| compound | space group | system | theory | remark | result |
|---|---|---|---|---|---|
| TiMoTe4 | P-3m1 | Bi dopant on a Te site (site 1 of 4), 1/24 substitution | rev-vdW-DF2 | - | density of electronic states g(E) within roughly 0.4 eV on either side of the Fermi level 0.498 states/eV per atom |
| Mg4Sc5Au | P4/mmm | neutral missing Sc atom (site 1 of 3), supercell size: 40 atoms | PBEsol | - | density of electronic states g(E) within roughly 0.4 eV on either side of the Fermi level 1.078 states/eV per atom |
| Mn2CoIn | F-43m | Ni dopant on a Co site, 1/8 substitution | r²SCAN+rVV10 | doubtful | density of electronic states g(E) within roughly 0.4 eV on either side of the Fermi level 0.469 states/eV per atom; spin polarization P close to the Fermi level 13.24 %; net spin magnetisation per cell 10.19 μB; max. atomic spin moment ms 3.896 μB |
| Ti2AlC MAX phase | P63/mmc | - | MS0 | - | density of electronic states g(E) within roughly 0.4 eV on either side of the Fermi level 0.363 states/eV per atom |
| Mg14GaSn | Amm2 | - | HSE06 | - | density of electronic states g(E) within roughly 0.4 eV on either side of the Fermi level 0.330 states/eV per atom |
| Rh2Te | P31m | neutral missing Te atom (site 2 of 2), supercell size: 27 atoms | PBEsol | - | density of electronic states g(E) within roughly 0.4 eV on either side of the Fermi level 0.868 states/eV per atom |
| LiNiH3 | Pm-3m | neutral B interstitial, 40-atom cell | M11-L | - | density of electronic states g(E) within roughly 0.4 eV on either side of the Fermi level 0.165 states/eV per atom |
| V6AlGe | Pm-3 | neutral Ge-on-Al antisite, 32-atom cell | PBEsol | - | density of electronic states g(E) within roughly 0.4 eV on either side of the Fermi level 1.357 states/eV per atom; net spin magnetisation per cell 0.000 μB; max. atomic spin moment ms 0.000 μB |
| VB3 | R-3m | neutral V vacancy, 32-atom cell | HISS | - | density of electronic states g(E) within roughly 0.4 eV on either side of the Fermi level 0.200 states/eV per atom |
| Ba2Au4ZnGa3 | C222 | Si dopant on a Ga site (4-fold site), 1/9 substitution | r²SCAN+rVV10 | - | density of electronic states g(E) within roughly 0.4 eV on either side of the Fermi level 0.462 states/eV per atom |
| Y4GaAu3 | Cm | - | PBEsol | - | density of electronic states g(E) within roughly 0.4 eV on either side of the Fermi level 0.735 states/eV per atom |
| Pd2P | Cmc21 | - | BEEF-vdW | - | density of electronic states g(E) within roughly 0.4 eV on either side of the Fermi level 0.347 states/eV per atom |
| Ta6VRu | I4/mmm | - | vdW-DF3-opt1 | - | density of electronic states g(E) within roughly 0.4 eV on either side of the Fermi level 0.979 states/eV per atom |
| MgTiZn2 | P4/mmm | neutral Mg vacancy, 32-atom cell | PBEsol | - | density of electronic states g(E) within roughly 0.4 eV on either side of the Fermi level 0.600 states/eV per atom |
| Zr5Rh2Pt | Fmmm | - | HSE12s | - | density of electronic states g(E) within roughly 0.4 eV on either side of the Fermi level 0.893 states/eV per atom |
| Rh3Ni | Pm-3m | - | GAM | - | density of electronic states g(E) within roughly 0.4 eV on either side of the Fermi level 1.297 states/eV per atom; spin polarization P close to the Fermi level -25.45 %; max. atomic spin moment ms 0.929 μB |
| D022 VAl3 | - | Ti dopant on an Al site (site 2 of 2), 1/27 substitution | r2SCAN | - | density of electronic states g(E) within roughly 0.4 eV on either side of the Fermi level 0.289 states/eV per atom |
| Ba2SnBi2 | P4/mbm | - | WC | - | density of electronic states g(E) within roughly 0.4 eV on either side of the Fermi level 0.496 states/eV per atom |
| SrLaCoH6 | F-43m | Pd substituting for Co, 1 in 8 | HSE06 | doubtful: the cell isn't fully relaxed | density of electronic states g(E) within roughly 0.4 eV on either side of the Fermi level 0.038 states/eV per atom; spin polarization P close to the Fermi level 98.52 %; net spin magnetisation per cell 13 μB; max. atomic spin moment ms 1.639 μB |
| CsCl-type FeSi | - | Ga dopant on a Si site, 1/16 substitution | LDA | - | density of electronic states g(E) within roughly 0.4 eV on either side of the Fermi level 0.302 states/eV per atom |
| TaW3S3Se5 | Pm | neutral Se-on-S antisite (site 1 of 3), supercell size: 24 atoms | r²SCAN-L | - | density of electronic states g(E) within roughly 0.4 eV on either side of the Fermi level 0.288 states/eV per atom |
| VPdS2 | P-6m2 | neutral missing vanadium atom, supercell size: 36 atoms | HSE06 | - | density of electronic states g(E) within roughly 0.4 eV on either side of the Fermi level 0.337 states/eV per atom |
| B19 TiPd | Pmma | Co substituting for Pd, 6.25% Co | PBEsol | - | density of electronic states g(E) within roughly 0.4 eV on either side of the Fermi level 1.155 states/eV per atom |
| Ca2LaCu4Ga2 | C2/m | neutral Ga vacancy, 27-atom cell | TM | - | density of electronic states g(E) within roughly 0.4 eV on either side of the Fermi level 0.606 states/eV per atom |